Simulation summary

| compound | case | functional | remark | Cl-Mg distance in the product between the atoms that were meant to bond [Å] |
|---|---|---|---|---|
| (110)-oriented MgF₂ surface | ligand transfer F* + AlCl(CH3)2 → Cl* + AlF(CH3)2, which hands Cl to a top Mg atom (originally bonded to 5 F), 1.58 nm² surface cell | r2SCAN+rVV10 | the ligand ends on another atom | 3.78 |